| crystal | space group | case | theory | remark | result |
|---|---|---|---|---|---|
| Ge(OGeH3)2(GeH3)-GeH3 + HF2⁻ in water, Ge-Ge bond cleavage (cluster model of native-oxide-capped germanium) | - | with 3 extra water molecules treated explicitly, 1 mol L⁻¹ etchant, direct pathway involving no adduct | ωB97M-V/SMD//B3LYP-D4 | this method missed its lab check; ωB97M-V's barriers for Ge and SiGe are far above those from measured etch rates | Gibbs free energy of activation ΔG‡ at 25 °C for the greatest climb from the reactants or any previously reached minimum 114.9 kJ mol⁻¹; common logarithm of the transition-state theory (TST) rate per bond per second in 1 molar etchant at 25 °C -7.3; Eyring log(k_2/M⁻¹ s⁻¹) per bond at 25 °C and infinite dilution -7.3 |
| hydroxylated α-cristobalite SiO2(101) (single silanols, 4.9 OH/nm²) | - | adsorbed product of the step O-VOCl2* + H2O → O-VOCl(OH)* + HCl (earlier: VOCl3 binds at O-H and loses Cl as HCl), adsorption density 0.61 nm⁻² | r2SCAN on r2SCAN+rVV10 geometries | the product may have lower forms | adsorption-induced vacuum level shift ΔE_vac (relative to the surface without adsorbate) 0.22 eV |
| amorphous In-Ga-O with In:Ga = 1:2 | - | O atom (bonded to 3 Ga; 3.38 Å from the defect) at an O vacancy (charge +2; the missing O was bonded to 1 In and 2 Ga; nearest metals Ga at 2.0 Å, Ga at 2.3 Å, In at 2.5 Å, Ga at 2.9 Å and Ga at 3.1 Å) | HSE06 on r2SCAN geometries | such values missed their lab check; a learned potential made the glass | ¹⁷O quadrupole coupling constant (C_Q) 5.64 MHz |
| aqueous-phase Si–Br bond breaking induced by the HF2⁻ ion in Si(SiH3)3–Br (model cluster for halogen-etched silicon) | - | 3 additional explicit water molecules, 1 M etchant, associative mechanism | r2SCAN-D4/SMD//B3LYP-D4 | this method missed its lab check; rough, as its top isn't a saddle | Gibbs free energy of activation ΔG‡ at 25 °C for the greatest climb from the reactants or any previously reached minimum 21.7 kJ mol⁻¹; common logarithm of the transition-state theory (TST) rate per bond per second in 1 molar etchant at 25 °C 9.0 |
| zinc-blende ZnS(110), one H2S per top Zn site, one third split into SH and H | - | reaction S-H* + SiH3(NiPr2) → S-SiH3* + HNiPr2 (first ligand exchange), cell cross-section 1.22 nm² parallel to the surface | HSE06-D3(BJ)//r2SCAN+rVV10 | r2SCAN+rVV10 missed its lab check on barriers; a barrierless path may exist; a lower path may exist; the path ends above the lowest product, and the step's own rise may be far lower; the reference surface relaxed to a lower form | E_a,overall incl. desorption (largest energy increase from any state to a later one) 1.22 eV |
| gallium at the (10-11)[1-210] symmetric tilt grain boundary in hcp ruthenium | - | one solute per 0.66 nm² of boundary area | r2SCAN meta-GGA | only its sign was checked against measurements | Rice-Wang change in work of separation per solute atom, solute at its most stable site on either fracture surface (negative if embrittling) -1.04 eV; change in work of separation per unit area (solute at its most stable site on either fracture surface) -0.25 J m-2 |
| TiN | Fm-3m | vacancy-mediated Be diffusion, at a Ti lattice site with a paired Ti vacancy, rich limits bounded by the pure elements or by spontaneously forming vacancies, no competing compounds included | r2SCAN meta-GGA | this method missed its lab check; diffusion in real samples may be far faster | diffusion activation energy at the equilibrium vacancy concentration under Ti-rich conditions 5.16 eV; diffusion activation energy at the equilibrium vacancy concentration under N-rich conditions 2.95 eV |
| amorphous In2O3 | - | O atom (bonded to 4 In; 3.15 Å from the defect) at interstitial H (charge -1; as H on metal; nearest metals In at 2.0 Å, In at 2.1 Å, In at 2.4 Å, In at 2.8 Å and In at 3.3 Å) | r2SCAN meta-GGA | such values missed their lab check; a learned potential made the glass; usually not the lowest form at this charge | ¹⁷O quadrupole coupling constant (C_Q) -2.55 MHz; electric-field-gradient (EFG) asymmetry η 0.32 |
| Zn2SnO4 (P4122) with 6.25% Ge substitution for Zn (1.5×10²¹ cm⁻³) | - | uncharged dopants in a regular array, each next to 4 oxygen atoms, r2SCAN lattice as before doping, point symmetry 2 at the dopant, SOC ignored | TASK on r2SCAN geometries | not checked against measurements; another form is close in energy, and other methods may prefer it | calculated average position of the impurity-derived gap band with respect to the valence band top 2.01 eV; calculated bottom of the impurity band in the band gap, measured from the valence band maximum 1.65 eV; calculated upper limit of the impurity-induced band of gap states above the valence band maximum (VBM) 2.08 eV; electron occupancy of the impurity band in the bandgap 100 %; percentage germanium character of the dopant-induced band in the gap 30 %; proportion of the impurity-induced gap states on the germanium atom's nearest neighbours 47 % |
| non-crystalline In–Ga–Zn oxide with [In]:[Ga]:[Zn] = 2:3:1 | - | O atom (bonded to 2 In and 1 Ga; 2.80 Å from the defect) at an O vacancy holding one H (charge +1; as H on metal; the missing O was bonded to 1 In, 1 Ga and 2 Zn; nearest metals Zn at 1.9 Å, Zn at 2.0 Å, Ga at 2.1 Å, In at 2.4 Å and In at 3.3 Å) | LAK on r2SCAN geometries | such values missed their lab check; a learned potential made the glass | ¹⁷O quadrupole coupling constant (C_Q) 5.56 MHz |
| monoclinic HfO2(010) sandwiched between TiN(001) electrodes with an excess of 3.7 O atoms/nm² | - | La on Hf's site (2.8 Å into the monoclinic HfO2(010) from the electrode's outer plane; nearest its centre are La at 0.0 Å, O at 2.3 Å and O at 2.3 Å) in a stack | PBEsol on r2SCAN geometries | atoms' shifts narrowly missed their lab check; one small model of the interface | defect-induced initial-state O 1s binding-energy shift for one atom 2.3 Å from the defect center (lower-valued of 2 site types at that distance) -0.39 eV; change in O 1s binding energy on introducing the defect (initial-state model, single atom, higher in value of 2 kinds of site 2.3 Å from the defect centre) -0.21 eV; defect-induced initial-state O 1s binding-energy shift for one atom 2.4 Å from the defect center (lower-valued of 2 site types at that distance) -0.17 eV; change in O 1s binding energy on introducing the defect (initial-state model, single atom, higher in value of 2 kinds of site 2.4 Å from the defect centre) -0.10 eV; defect-induced initial-state O 1s binding-energy shift for one atom 2.5 Å from the defect center (lower-valued of 2 site types at that distance) -0.29 eV; change in O 1s binding energy on introducing the defect (initial-state model, single atom, higher in value of 2 kinds of site 2.5 Å from the defect centre) -0.17 eV |
| TiAlN2 | I41/amd | Cl migration by the interstitial mechanism, at rest Cl takes a site of N and pushes that atom out, in the fastest direction, within the (001) plane | r2SCAN+rVV10 + harmonic transition-state theory on rescaled r2SCAN geometries and vibrations | not checked against measurements; the small cell strains the interstitial, raising its energy; the small cell strains the saddle, raising its energy; a lower path may have been missed; most of the impurity would be trapped at vacancies, so a measured diffusivity would be lower | log₁₀ D (D in m²/s) at 100 °C -56.4; log₁₀ D (D in m²/s) at 400 °C -34.6; log₁₀ D (D in m²/s) at 800 °C -24.5; Arrhenius activation energy E_a of diffusion at 400 °C 3.62 eV; log₁₀ of the diffusivity prefactor in m²/s at 400 °C -7.5 |
| amorphous InGaZnO4 with 6.9 OH per nm² | - | band of the symmetric C-H stretch of CH3 bonded to Al (2 modes per cell) at the reacting site after the step O-H* + AlMe3 → O-AlMe2* + CH4, 1.2 nm² cell | DFT (PBEsol) | one small patch, and a learned potential made the glass; the product may have lower forms | average bond length for the stretching mode 1.107 Å |
| otherwise H-covered 4H-SiC(000-1) | - | reaction H2O(g) → OH* + H* (dissociative adsorption) at two neighbouring top atoms (bare C and bare C), 0.98 nm² cell | r2SCAN+rVV10 | - | change in activation energy on including ZPE, with the adsorbed state as the initial state -0.08 eV; ΔZPE of the transition state relative to the separated reactants -0.04 eV; ZPE correction to the adsorption energy of the unreacted adsorbed state 0.04 eV; difference in zero-point energy between the product and the separated reactants (product minus reactants) 0.12 eV |
| T-phase (P42/nmc) ZrO2 (101) film with 6 layers of metal ions and vacuum on both sides | - | planes indexed in a 3.6 Å × 3.6 Å × 5.2 Å cell, no surface passivation, 1 substitutional Ca (Zr site, 2nd cation layer) and 1 vacant O site per 45 Å² cell | r2SCAN on r2SCAN+rVV10 geometries | not checked against measurements | E_sol(Ca) per Ca, rocksalt CaO absorbed, monoclinic ZrO2 expelled -0.728 eV per Ca; change in the vacuum level difference across the slab relative to the undoped slab (surface closer to the dopants minus surface farther away) -0.86 eV |
| adsorbed Co monomer on Ta(110) with a quarter monolayer of Co alloyed into the top layer | - | - | r2SCAN+rVV10 | this method missed its lab check on metal adatoms; it's partly embedded in the top layer; functionals disagree on its spin; the slab's magnetism may be an artefact; the added element's arrangement is assumed | adsorption energy relative to the free atom (negative = bound) -4.683 eV |